Computed values

Within DFT (PBEsol), the neutral V_Ni defect in LaNiGe (P6₃/mmc, #194) (24-atom cell, chemical potentials of the pure elements) is found to have a defect formation energy of 1.01 eV.
The neutral V_Te defect in Pb₂CdSeTe₂ (P-3m1, #164) (24-atom cell, chemical potentials of the pure elements) was studied in r2SCAN meta-GGA, where its defect formation energy equals 2.22 eV.
Within SCAN+rVV10, the neutral Pd_Al defect in FePd₆Al (P4/mmm, #123) (32-atom cell, chemical potentials of the pure elements) (remark: doubtful: it includes the strain energy of another functional's geometry) is found to have a defect formation energy of 2.42 eV.
Within DFT (PBEsol), a neutral Au-on-Te antisite in LiLa2AuO2Te2 (P-4m2) (32-atom cell, from the pure elements) is found to have a defect formation energy of 2.01 eV.
The neutral V_Ti defect (next to 3 Mo, 8 Nb and 3 Ti) in Ti₅Nb₅Mo₂ (C2/m, #12) (36-atom cell, chemical potentials of the pure elements) was studied in DFT (PBEsol), where its defect formation energy equals 2.32 eV.
Within r2SCAN meta-GGA, the neutral V_Pd defect in BaPd₂Al₉ (P6/mmm, #191) (24-atom cell, chemical potentials of the pure elements) is found to have a defect formation energy of 2.11 eV.
Within r²SCAN+D3(BJ), the neutral V_Se defect (site 8 of 8) in ZrTiSn₂Se₈ (P3m1, #156) (48-atom cell, chemical potentials of the pure elements) is found to have a defect formation energy of 3.69 eV.
The neutral V_S defect (site 3 of 5) in CdHg₃ZnS₅ (Cm, #8) (30-atom cell, chemical potentials of the pure elements) was studied in HSE06 hybrid DFT (remark: doubtful: it includes the strain energy of another functional's geometry), where its defect formation energy equals 1.56 eV.
The neutral Oᵢ defect in Na₂AgCl₃ (I4/mmm, #139) (30-atom cell, chemical potentials of the pure elements) was studied in HSE06 hybrid DFT (remark: doubtful: it includes the strain energy of another functional's geometry), where its defect formation energy equals 1.37 eV.
Within HSE06 hybrid DFT, the neutral S_As defect in ScAsS (P4/nmm, #129) (48-atom cell, chemical potentials of the pure elements) (remark: doubtful: it includes the strain energy of another functional's geometry) is found to have a defect formation energy of 0.06 eV.
The neutral Ga_Sb defect (site 3 of 4) in InGa₆P₃Sb₄ (Cm, #8) (42-atom cell, chemical potentials of the pure elements) was studied in optPBE-vdW (remark: doubtful: it includes the strain energy of another functional's geometry), where its defect formation energy equals 0.58 eV.
Within MACE-MPA-0 (machine-learned potential), the neutral V_Sc defect (next to 11 H) in Sc₄H₁₁F (Cm, #8) (32-atom cell, chemical potentials of the pure elements) is found to have a defect formation energy of 4.60 eV.
Within r2SCAN meta-GGA, the neutral V_Cr defect in W₃Cr₂N₅ (P-6m2, #187) (40-atom cell, chemical potentials of the pure elements) (remark: doubtful: the cells may be in different spin or electronic states, so their differences needn't come from the stated change) is found to have a defect formation energy of -2.05 eV.
Within PET-OMat-S (machine-learned potential), the neutral Ir_W defect in W₂IrCo (P4/mmm, #123) (32-atom cell, chemical potentials of the pure elements) is found to have a defect formation energy of -0.07 eV.
The neutral Ca_Sb defect in calcium pyroantimonate (Fd-3m, #227) (44-atom cell, chemical potentials of the pure elements) was studied in DFT (PBEsol), where its defect formation energy equals 1.94 eV.
The neutral S_Se defect (site 3 of 4) in ordered PbS₀.₁₂₅Se₀.₈₇₅ (Pmmm, #47) (32-atom cell, chemical potentials of the pure elements) was studied in PET-OMAD-S (machine-learned potential), where its defect formation energy equals 0.02 eV.
Within HSE06 hybrid DFT, the neutral V_N defect (site 2 of 4) in ordered Hf₀.₃₇₅Zr₀.₆₂₅N (P-1, #2) (32-atom cell, chemical potentials of the pure elements) (remark: doubtful: it includes the strain energy of another functional's geometry) is found to have a defect formation energy of 3.25 eV.
The neutral Hᵢ defect in BaIrGa₂ (P6₃/mmc, #194) (32-atom cell, chemical potentials of the pure elements) was studied in PET-OMAD-S (machine-learned potential), where its defect formation energy equals -0.51 eV.
Within DFT-LDA, a neutral W vacancy in Ta2W2Ru (I4/mmm) (25-atom cell, from the pure elements) (remark: doubtful: it includes the strain energy of another functional's geometry) is found to have a defect formation energy of 3.57 eV.
Within DFT (PBEsol), the neutral V_Mn defect in WMn₂Pt₉ (P4/mmm, #123) (24-atom cell, chemical potentials of the pure elements) is found to have a defect formation energy of 1.94 eV.
The neutral Se_Te defect in Al₂TeSe₄ (I4/m, #87) (28-atom cell, chemical potentials of the pure elements) was studied in SCAN (remark: doubtful: it includes the strain energy of another functional's geometry), where its defect formation energy equals 0.44 eV.
Within HSE06 hybrid DFT, the neutral Ca_Sn defect in Ba₄CaSn₃O₁₂ (Im-3m, #229) (40-atom cell, chemical potentials of the pure elements) (remark: doubtful: it includes the strain energy of another functional's geometry) is found to have a defect formation energy of 3.97 eV.
The neutral Ga_P defect in Ga₄Al₂PAs₅ (R3, #146) (48-atom cell, chemical potentials of the pure elements) was studied in PBEsol+D3(BJ) (remark: doubtful: it includes the strain energy of another functional's geometry), where its defect formation energy equals 2.33 eV.
A neutral Nb interstitial in Y2Nb2C3 (P-1) (35-atom cell, from the pure elements) was studied in r²SCAN+D3(BJ), where its defect formation energy equals 4.79 eV.
Within PET-MAD-S 1.6 (machine-learned potential), the neutral V_N defect (site 1 of 4) in Zr₄NbCN₄ (R3m, #160) (30-atom cell, chemical potentials of the pure elements) is found to have a defect formation energy of 3.22 eV.
The neutral V_F defect (next to 2 Ca) in Cs₄CaF₅ (I4/m, #87) (30-atom cell, chemical potentials of the pure elements) was studied in PET-MAD-S 1.6 (machine-learned potential), where its defect formation energy equals 7.25 eV.
Within vdW-DF3-opt2, the neutral V_Mg defect in Mg₃Y (Pm-3m, #221) (in the yttrium-rich limit, using a cell of 32 atoms) (remark: doubtful: it includes the strain energy of another functional's geometry) is found to have a defect formation energy of 1.29 eV.
The neutral Siᵢ defect in Ta₂RuNiSi₂ (R3m, #160) (24-atom cell, chemical potentials of the pure elements) was studied in r2SCAN meta-GGA (remark: doubtful: a label or description may not fit the structure that was computed), where its defect formation energy equals 1.86 eV.
A neutral Ta vacancy (next to 4 Ta and 4 Ti) in TiTa3 (P4/mmm) (32-atom cell, Ti-rich) was studied in HSE06 hybrid DFT (remark: doubtful: it includes the strain energy of another functional's geometry), where its defect formation energy equals 2.47 eV.
Within SCAN+rVV10, the neutral Al_C defect in Al₂C (P6₃/mmc, #194) (in the carbon-rich limit, using a cell of 54 atoms) (remark: doubtful: it includes the strain energy of another functional's geometry) is found to have a defect formation energy of 6.22 eV.
The neutral V_Al defect (next to 6 Al and 6 Ga) in ordered Ga₀.₄Al₀.₆ (R-3m, #166) (in the aluminum-rich limit, using a cell of 65 atoms) was studied in DFT-LDA (remark: doubtful: it includes the strain energy of another functional's geometry), where its defect formation energy equals 0.35 eV.
The neutral Ga_As defect (site 1 of 3) in GaAl₅As₄Sb₂ (P2, #3) (24-atom cell, chemical potentials of the pure elements) was studied in r2SCAN meta-GGA (remark: doubtful), where its defect formation energy equals 2.48 eV.